DFT results

Formula & Space group & Case & observed & Method & Remark & Result \\
\hline
BaMg$_{5}$Au$_{3}$ & Cmcm, orthorhombic & - & - & r²SCAN & - & bandwidth of hyperbolic dispersion 0.00 eV; CIELAB chroma C*$_{ab}$ 3.2; perceptual lightness L* 86; red–green coordinate a* 2; b* (yellowness/blueness) 2; smallest principal value of ħω_p 3.29 eV \\
SmAg2Ge2 & I4/mmm, tetragonal & - & - & phonons alone in r2SCAN, at 300 K & - & electron MFP at 300 K from r²SCAN 14.9 nm \\
KGe$_{2}$N$_{3}$ & Cmc2$_{1}$, orthorhombic & - & - & r²SCAN & without LO-TO splitting & top zone-centre optical mode 987 cm-1 \\
V$_{2}$ZnC MAX phase & - & - & - & r²SCAN & - & ΔH$_{f}$ -0.43 eV atom⁻¹ \\
Sb$_{4}$PSe$_{7}$ & P$\bar{3}$m1, trigonal & - & - & rev-vdW-DF2 & - & net magnetic moment μ 0.00 μB per atom \\
Ca$_{5}$Sn$_{3}$O(112) slab & I4/mcm, tetragonal & - & - & r²SCAN & - & surface energy σ 0.66 J/m² \\
Ag$_{2}$CdSiTe$_{4}$ & I$\bar{4}$, tetragonal & - & - & strained cells' levels (r2SCAN, without spin-orbit coupling) & - & conduction-band deformation potential 5.5 eV \\
Sr$_{4}$SiP$_{4}$ & P$\bar{4}$3n, cubic & - & - & r2SCAN+rVV10 & - & bulk modulus B 55 GPa \\
černýite (copper cadmium tin sulfide) & - & - & - & HSE & - & mean atomic volume 21.5 A^3/atom \\
HfTaFe4 & P-3m1 & - & - & r2SCAN, with independent particles & - & k (film, λ = 365 nm) 2.89; film RI at 365 nm 2.52 \\
V$_{2}$SiC & P6$_{3}$/mmc, hexagonal & - & - & linear response in r2SCAN & - & electron-phonon mass enhancement parameter λ 0.28 \\
Mn$_{3}$Co$_{4}$Ge & R$\bar{3}$m, rhombohedral & double counting: fixed, bands: r2scan, kelvin: 600 & - & r2SCAN+DMFT at 600 K with a fixed double counting & - & relative resistivity variation (assumed scattering rate 1/τ → 0.1/τ) 3 %; S²σ (paramagnetic, DMFT, T = 600 K) 0.5 μW/(cm K²); κ$_{e}$(600 K) from paramagnetic DMFT 8.6 W m⁻¹ K⁻¹ \\
Ba$_{3}$Ta$_{2}$O$_{7}$ & I4/mmm, tetragonal & - & - & r²SCAN & - & bulk modulus B 147 GPa \\
BaNiOsO$_{6}$ & P312, trigonal & - & - & r²SCAN & the magnetic order is undecided & net magnetic moment μ 0.22 μB per atom \\
Hf$_{3}$TiSn$_{4}$O$_{12}$(021) slab & Pm, monoclinic & - & - & r²SCAN & - & surface energy σ 0.70 J/m² \\
MgZn$_{4}$O$_{5}$ & Cmc2$_{1}$, orthorhombic & - & - & r2SCANh & - & ΔH$_{f}$ -1.91 eV atom⁻¹ \\
AgAl$_{3}$As$_{2}$Te$_{2}$ & Fmm2, orthorhombic & - & - & r²SCAN & - & modulus of elasticity in shear 28 GPa; modulus of elasticity 72 GPa \\
CdSbAs & R3m & - & - & r2SCAN+rVV10 & - & mean atomic volume 24.6 A^3/atom \\
GaAl$_{2}$C & P6$_{3}$/mmc, hexagonal & - & - & r²SCAN & - & electrical resistivity of a square nanowire 8 nm wide at 300 K (r2SCAN, with any SOC correction) 25.2 μΩ cm; Drude relaxation time at 300 K (r2SCAN, with any spin-orbit correction) 8.2 fs; phonon-limited resistivity at 77 K from the Ziman formula (r2SCAN, including any spin-orbit correction) 3.59 μΩ cm; bare plasma frequency from the r2SCAN functional, after any correction for spin-orbit effects 5.64 eV; (1/ρ)(dρ/dT) of the phonon-limited resistivity at 300 K in r2SCAN with any SOC correction 0.357 % per K; resistivity along the most resistive direction divided by that along the least resistive (r²SCAN, any spin-orbit correction included) 4.38 \\
LiYNiF$_{6}$ & P4$_{2}$nm, tetragonal & - & - & r2SCAN+U & - & modulus of elasticity in shear 29 GPa; modulus of elasticity 76 GPa \\
NaLaSiO$_{4}$ & Pnma, orthorhombic & - & - & r2SCAN with the gap of HSE06, with independent particles & - & largest principal refractive index in the long-wavelength limit 1.77; Wemple–DiDomenico oscillator energy 11.4 eV \\
HfTiAl & P$\bar{3}$m1, trigonal & - & - & r²SCAN & - & modulus of elasticity in shear 60 GPa; modulus of elasticity 153 GPa \\
ruthenium ditelluride & C2/m, monoclinic & spin-restricted & RuTe2 (pyrite, Pa-3): density = 9.066 g/cm³ & r²SCAN & - & density 8.21 g/cc; cohesion energy 3.90 eV atom⁻¹ \\
Ca4GaSi3 & Pmm2 & - & - & r2SCAN+rVV10 & - & plasma energy along the a direction 2.60 eV; plasma frequency along the b axis 3.35 eV; ω$_{p}$,c 0.66 eV; maximum plasma frequency over all directions 3.35 eV \\